Calculated properties

Task: estimate the r2SCAN+rVV10 result for a surface Ta atom (bonded to 10 Ta, and to 2 C and Mo of the adsorbate; level with the adsorbate-free surface's top heavy atom; one of 2 alike) beside intact adsorbed Mo(CO)6 on bare Ta(110) (coverage 0.81 per nm²).
Answer: lower end of the Ta–Ta bond-length range 2.79 angstrom, largest bonded Ta–Ta distance 3.55 angstrom, Ta–C bond length to the adsorbate 2.10 angstrom and Ta–Mo bond length to the adsorbate 2.76 angstrom